Calculated properties

| Compound | Symmetry | Case | Functional | Remark | Result |
|---|---|---|---|---|---|
| beta-gallium sesquioxide | C2/m, monoclinic | F<sub>O</sub>-N<sub>O</sub> pair, charge +1, spin 1/2, on the O site with 3 Ga at a mean 1.91 Å and the O site with 3 Ga at a mean 1.87 Å, about C1 symmetry, nucleus: Ga with 1 N at 1.93 Å and 4 O at 1.94 to 2.08 Å, 1.93 Å from the atom with the most spin | DD-PBE0 on HSE06 geometries | the sign means little, as η is near 1 | ⁶⁹Ga quadrupole coupling constant -38.5 MHz |
| wurtzite GaN | P63mc | Ge on N's site, charge +2, spin 3/2, about C3v symmetry, nucleus: Ga with 3 N at 1.90 Å and 1 Ge at 2.39 Å, 2.39 Å from the atom with the most spin, mean of 3 alike | HSE06 | - | ⁶⁹Ga quadrupole coupling constant 54.5 MHz; asymmetry of the EFG tensor 0.01; net unpaired spin inside the atomic Voronoi polyhedron 0.138 electrons; atomic s spin population ρ<sub>s</sub> (PAW sphere) -0.002 electrons; integrated p spin density inside the atomic PAW sphere 0.065 electrons; d contribution to the site's PAW-sphere spin magnetisation 0.028 electrons |